Calculated properties

Ta3CP2 in R32, no. 155
functional: PET-OMAD-S (machine-learned potential)
bulk modulus B0: 230 GPa

ordered Cd0.75Hg0.25S in Amm2, no. 38, Ag on the Hg site (Ag_Hg), 1-in-4 replacement
functional: r²SCAN
remark: doubtful
substitution energy E_sub: 1.0 eV

(10-10) TiMoN2 surface in P-3m1, no. 164, film 9.8 angstroms in thickness
functional: GGA-PBE
DOS within ~0.2 eV of EF: 0.440 states/eV per atom

ordered Ge0.5Si2.5N4 in I-4, no. 82, neutral vacancy on the N sublattice (V_N) (next to 1 Ge and 2 Si), 28-atom cell, chemical potentials of the pure elements
functional: SevenNet-0 (machine-learned potential)
energy of formation: 3.6 eV

(11-20) PbSnSeTe surface in R3m, no. 160, film 6.6 angstroms in thickness
functional: GGA-PBE
remark: doubtful: it includes the strain energy of another functional's geometry
γ_surf: 0.4 J/m²

(0001) Mg3Au surface in P63/mmc, no. 194, film 17.0 angstroms in thickness
functional: revPBE+D3(BJ)
DOS within ~0.2 eV of EF: 0.332 states/eV per atom

zircon-type gadolinium vanadate
functional: GGA-PBE
E_form: -3.0 eV atom⁻¹

Mg2SiGeN4 in Pc
functional: SevenNet-l3i5+D3(BJ) (machine-learned potential)
average volume per atom: 11 Å3/atom

HfZrTiN3 in Imm2, neutral Hf vacancy, 30-atom cell, from the pure elements
functional: r²SCAN+SOC
remark: doubtful: it includes the strain energy of another functional's geometry
energy of formation: 2.2 eV

ScInAl2O6 in R3, no. 146, Ti on the Al site (Ti_Al) (site 1 of 2), 1-in-8 replacement
functional: GGA-PBE
maximum local spin moment: 0.682 Bohr magnetons

ordered Ta0.5Nb0.5Co3 in P4/mmm, no. 123
functional: GGA-PBE
lattice parameter a: 3.631 Å
cell length c: 7.262 Å

Hf2TiN3 in C2/m, no. 12
functional: GGA-PBEsol
DOS within ~0.4 eV of EF: 0.366 states/eV per atom

Ti2NbCo4Al5 in Pm, no. 6
functional: GGA-PBEsol
average volume per atom: 13 Å3/atom

Nb2Mo2S3Se2Te3 in Pm, no. 6
functional: PBE+D3(BJ)
E_form: -0.7 eV atom⁻¹

(0 1 0) orthorhombic magnesium silicon nitride surface in Pna21, no. 33, film 16.2 angstroms in thickness
functional: GGA-PBEsol
EA: 2.5 eV

TiGeSi in C2/c, no. 15
functional: r²SCAN
E_form: -0.4 eV atom⁻¹

(0 0 1) ordered Hf0.5Ti0.5O2 surface in P2/c, no. 13, film 7.6 angstroms in thickness
functional: GGA-PBEsol
average nearest-neighbor distance: 1.933 Å
geometric slab thickness excluding atomic radii: 6.004 Å
shortest interatomic distance: 1.836 Å

rock-salt zirconium nitride, neutral vacancy on the N sublattice (V_N), 32-atom supercell
functional: GGA-PBE
DOS within ~0.4 eV of EF: 0.352 states/eV per atom

TiSi4C5 in R3m, no. 160, Al on the Si site (Al_Si) (site 2 of 4), 1-in-16 replacement
functional: GGA-PBEsol
remark: doubtful
substitution energy E_sub: 1.8 eV

GeAsSe in Pnna, no. 52
functional: r²SCAN
theoretical E_gap: 1.9 eV

VFe, (110) film, ca. 10 Å thick, outermost vanadium exchanged for aluminum
functional: DFT-LDA
magnetic moment per atom: 0.0 μB/atom

(1 0 0) MnP-type palladium monosilicide surface in Pnma, no. 62, film 13.9 angstroms in thickness
functional: r²SCAN
workfunction: 5.0 eV

Y3TaO7 in Cmcm, no. 63
functional: GGA-PBEsol
lattice parameter a: 7.355 Å
b-axis length: 10.43 Å
cell length c: 7.436 Å
D_calc: 6.516 g cm⁻³
average nearest-neighbor distance: 2.085 Å
mean separation ⟨d⟩ between tantalum and its 6 closest neighbors: 1.977 Å

4H-SnS2 in P63mc, sheet, 4 layers
functional: PBE+D3(BJ)
energy of cleavage: 0.3 J/m²